Ba5Ru2O9I2 (space group R-3m), (0001) surface
functional: r²SCAN+rVV10
E_surf: 0.1 J m-2

trigonal CuGeAsTe (space group P3̄m1, #164)
functional: r²SCAN+rVV10
E_f: 0.0 eV/atom

tetragonal Zn₂GaPN₄ (space group I4̄, #82), point defect Li(Zn)
functional: derived from HSE06, and from the study of a defect (r²SCAN, against HSE06's band edges, with one trapped carrier's self-interaction removed)
depth of the dopant acceptor level from the nearest band edge: 0.54 eV

monoclinic V-Ru-Ir compound VRu₂Ir₂ (space group C2/c, #15)
functional: r²SCAN
bulk elastic modulus: 331 GPa

rhombohedral cesium nickel indium antimonide Cs₂Ni₉In₇Sb₄ (space group R3̄m, #166)
functional: r²SCAN+rVV10
volume: 21 Å3/atom

tetragonal Fe-V-Al compound Fe₂VAl (space group I4/mmm, #139)
functional: r²SCAN
bulk elastic modulus: 238 GPa

tetragonal barium iridium germanide BaIrGe₃ (space group I4mm, #107)
functional: r²SCAN
ρ_calc: 8.53 g/cm3
energy relative to competing phases: -20 meV/atom
cohesive energy E_c: 4.72 eV/atom
density of states at the Fermi level: 0.34 per eV per atom

YSiO (space group R-3m)
functional: PBEsol
volume: 17 Å3/atom